Calculated properties

When RbKMgCl₄ in I4mm, No. 107 is calculated with r²SCAN, the energy of formation is -2.23 eV per atom.
We ran r²SCAN on calcite-type gallium borate in R3̄c, No. 167 and found that its energy of formation is -2.37 eV per atom.
We ran LDA on ordered ZrS₁.₅Se₀.₅ in Pm, No. 6 (remark: doubtful: it includes the strain energy of another functional's geometry) and found that its energy of formation is -1.58 eV per atom.
We ran rSCAN on Mg₂La₂CuAgP₄ in Cm, No. 8 (remark: doubtful: it includes the strain energy of another functional's geometry) and found that its energy of formation is -1.05 eV per atom.
When YAgSn in P6̄m2, No. 187 is calculated with rSCAN (remark: doubtful: it includes the strain energy of another functional's geometry), the energy of formation is -0.61 eV per atom.
When Ti₆In₂N in Fm3̄m, No. 225 is calculated with PET-OMAD-S (machine-learned potential), the energy of formation is -0.64 eV per atom.
We ran r2SCAN+D3(BJ)-ATM on Na2LiAlH6 in Fm-3m and found that its energy of formation is -0.32 eV per atom.
When defect stannite zinc gallium selenide is calculated with N12, the energy of formation is -0.61 eV per atom.
When ordered Ag₂AuTa₀.₅Nb₀.₅S₄ in P4̄m2, No. 115 is calculated with AM05, the energy of formation is -0.41 eV per atom.
We ran r²SCAN on B₂Al₂PAs₃ in Cm, No. 8 and found that its energy of formation is -0.17 eV per atom.
When ZrNbF₆ in Fm3̄m, No. 225 is calculated with TPSS (remark: doubtful: it includes the strain energy of another functional's geometry), the energy of formation is -2.93 eV per atom.
When BaPdNiSi in R3m, No. 160 is calculated with GGA-PBEsol, the energy of formation is -0.56 eV per atom.